First-principles data

When the reaction Al* + 3 F* + 2 HCOOH(g) → AlF(HCOO)2(g) + 2 HF(g) at the added Al atom (originally bonded to 5 F) on (01-12) face of α-AlF3 after addition of one AlF3 formula unit (surface unit cell of 1.92 nm²) is calculated with r2SCAN+rVV10 (remark: this method missed its lab check on which materials etch), the overall reaction energy per removed atom is 3.28 eV.
We ran r2SCAN+rVV10 on the reaction SiH4(g) + Cl* → SiH3* + HCl(g) (exchange with a surface group; the two bonds swap partners) at a surface Si atom that is rebonded to a step on chlorine-passivated silicon (001) 2×1 surface having SB steps with rebonded edge atoms (surface cell area 4.73 nm²) (remark: not checked against measurements) and found that its adsorption energy of the reactant before it reacts (negative values mean binding) is -0.25 eV, its reaction energy from separated reactants to separated products is 0.61 eV, its reaction energy to the adsorbed product state, referenced to the separated reactants, before desorption is 0.55 eV and its energy required to desorb the gaseous product is 0.07 eV.